compound, space group, method, result
rhombohedral La-Rh-Ir compound LaRhIr2, No. 166, DFT-r2SCAN, mean Bader charge (La) 1.55 e; mean Bader charge (Rh) -0.29 e; mean Bader charge (Ir) -0.63 e
cubic La-Pd-Au compound La4Pd12Au, No. 229, DFT-r2SCAN, mean Bader charge (La) 1.57 e; mean Bader charge (Pd) -0.48 e; mean Bader charge (Au) -0.57 e
tetragonal rubidium strontium vanadium oxide (Rb2SrV4O12), No. 125, DFT-r2SCAN, mean Bader charge (Rb) 0.90 e; mean Bader charge (Sr) 1.71 e; mean Bader charge (V) 2.26 e; mean Bader charge (O) -1.05 e
orthorhombic Sc-Cu-Ag compound Sc6Cu2Ag, No. 71, DFT-r2SCAN, mean Bader charge (Sc) 1.11 e; mean Bader charge (Cu) -2.01 e; mean Bader charge (Ag) -2.65 e
tetragonal lanthanum nickel arsenide (LaNiAs), No. 109, DFT-r2SCAN, mean Bader charge (La) 1.54 e; mean Bader charge (Ni) -0.40 e; mean Bader charge (As) -1.14 e
monoclinic silver niobium oxide (Ag2Nb4O11), No. 9, DFT-r2SCAN, mean Bader charge (Ag) 0.75 e; mean Bader charge (Nb) 2.90 e; mean Bader charge (O) -1.19 e
monoclinic Cs2Hg3I8·H2O, No. 8, r2SCAN+rVV10, mean Bader charge (Cs) 0.85 e; mean Bader charge (Hg) 0.41 e; mean Bader charge (O) -1.22 e; mean Bader charge (H) 0.58 e; mean Bader charge (I) -0.36 e
cubic Hf-Zr-Fe-Cu compound HfZrFeCu, No. 216, DFT-r2SCAN, mean Bader charge (Hf) 1.24 e; mean Bader charge (Zr) 1.30 e; mean Bader charge (Fe) -1.38 e; mean Bader charge (Cu) -1.16 e
tetragonal As4AuSi2, No. 121, DFT-r2SCAN, mean Bader charge (Au) -0.21 e; mean Bader charge (Si) 1.22 e; mean Bader charge (As) -0.56 e
tetragonal La-Ti-Ir compound LaTi2Ir2, No. 139, DFT-r2SCAN, mean Bader charge (La) 1.49 e; mean Bader charge (Ti) 1.34 e; mean Bader charge (Ir) -2.09 e
hexagonal manganese germanide (Mn2Ge), No. 194, DFT-r2SCAN, mean Bader charge (Mn) 0.43 e; mean Bader charge (Ge) -0.85 e
rhombohedral Y-Ti-Al compound Y3TiAl8, No. 160, DFT-r2SCAN, mean Bader charge (Y) 1.38 e; mean Bader charge (Ti) 0.87 e; mean Bader charge (Al) -0.63 e